{"formula": "amorphous phase of Ta₃N₅", "case": "reaction Ta-N + HF → Ta-F + H-N of one molecule with one Ta-N bond, post-reaction structure, one 1.96 Å bond selected for a low transition state, 5 N on the attacked Ta, 3 Ta on the leaving N, angles to that bond at N of 98° and 151°", "xc": "r²SCAN+rVV10", "remark": "a learned potential made the glass; other bonds change too; the molecule falls apart with no barrier; the attacked bond doesn't fully break", "net atomic charge on the attacked Ta (Bader) [e]": 2.68, "leaving N Bader charge [e]": -1.50, "QTAIM charge of the molecule's F atom [e]": -0.76, "q_Bader(transferred H) [e]": 0.42}
{"formula": "amorphous phase of Ta₂O₅", "case": "reaction Ta-O + HF → Ta-F + H-O of one molecule with one Ta-O bond, in the transition-state structure for one 2.06 Å bond of the attacked TaO5 unit, selected for a low-energy TS, the leaving O bridging 2 Ta at an angle of 139°", "xc": "r²SCAN+rVV10", "remark": "a learned potential made the glass; the attacked bond doesn't fully break", "net atomic charge on the attacked Ta (Bader) [e]": 2.92, "leaving O Bader charge [e]": -1.17, "QTAIM charge of the molecule's F atom [e]": -0.80, "q_Bader(transferred H) [e]": 0.78}